DFT results

When Sr2RhHfO6 (Fm-3m) is calculated with DFT-r2SCAN, the real part ε1 of the complex permittivity for 633 nm light is 4.6 and the imaginary part of the relative permittivity at 633 nm is 0.30. When SrRh2Cu4 (I4/mmm) is calculated with DFT-r2SCAN, the distance between nearest copper atoms is 2.48 Å, the distance between nearest rhodium atoms is 2.56 Å and the nearest-neighbour bond length d(Sr–Cu) is 2.80 Å. When Sr2Pd3Zn2 (C2/m) is calculated with DFT-r2SCAN, the average Bader volume of Sr is 20.1 Å³, the average Bader volume of Pd is 24.9 Å³ and the average Bader volume of Zn is 17.6 Å³. When Dy4Ni2InGe4 (C2/m) is calculated with DFT-r2SCAN, the real part ε1 of the complex permittivity for 633 nm light is 5.6 and the imaginary part of the relative permittivity at 633 nm is 21. When KTe2F9 (P-1) is calculated with r2SCAN+rVV10 shifted to the HSE06 gap, the static refractive index n(0) is 1.60, the high-frequency dielectric constant is 2.55, the refractive index at 589 nm is 1.62, the static electronic birefringence is 0.056, the birefringence Δn at 589 nm is 0.062 and the Abbe number is 44. When LaBi2Cu2O4Te2 (I4/mmm) is calculated with r2SCAN+rVV10, the orbital-resolved DOS at EF for La 5d (eV⁻¹ per La atom) is 0.007, the orbital-resolved DOS at EF for La 4f (eV⁻¹ per La atom) is 0.002, the orbital-resolved DOS at EF for Bi 6s (eV⁻¹ per Bi atom) is 0.018, the orbital-resolved DOS at EF for Bi 6p (eV⁻¹ per Bi atom) is 0.061, the orbital-resolved DOS at EF for Cu 3d (eV⁻¹ per Cu atom) is 0.26 and the orbital-resolved DOS at EF for O 2p (eV⁻¹ per O atom) is 0.017. We ran r2SCAN shifted to the HSE06 gap on SmScGe2O7 (C2) and found that its refractive index at 589 nm at 11° to the c axis is 1.81, its refractive index n along [010] at λ = 589 nm is 1.85 and its n (λ = 589 nm, E at 21° to a) is 1.87. When Mg14ZnCrO16 (Pmmm) is calculated with DFT-HSE06, the magnitude of the largest Cr magnetic moment within atomic spheres is 3.17 Bohr magnetons. We ran DFT-r2SCAN on Ba2Ca3Au2 (C2/m) and found that its nearest-neighbour bond length d(Ca–Au) is 3.02 Å and its nearest-neighbour bond length d(Ba–Au) is 3.38 Å. When MnFe3Sb2(PO4)6 (P1) is calculated with DFT-HSE06, the magnitude of the largest Fe magnetic moment within atomic spheres is 4.10 Bohr magnetons, the magnitude of the largest Mn magnetic moment within atomic spheres is 3.30 Bohr magnetons and the magnitude of the largest O magnetic moment within atomic spheres is 0.12 Bohr magnetons. When HfTi2Ni3PdAs4 (Pm) is calculated with DFT-r2SCAN, the bare plasma frequency ωpl is 0.85 eV, the rms Fermi velocity ⟨v_F²⟩^(1/2) is 1.67 ×10⁵ m/s, the product of resistivity and mean free path is 124 ×10⁻¹⁶ Ω m², the plasma frequency along the direction where it is lowest is 0.60 eV, the highest plasma frequency ωp in any direction is 1.06 eV and the product of bulk resistivity and mean free path (ρ0λ) along the optimal axis is 83.3 ×10⁻¹⁶ Ω m². We ran DFT-r2SCAN on Sc4Co2Au (R-3m) and found that its nearest-neighbour bond length d(Sc–Co) is 2.66 Å and its nearest-neighbour bond length d(Sc–Au) is 2.83 Å.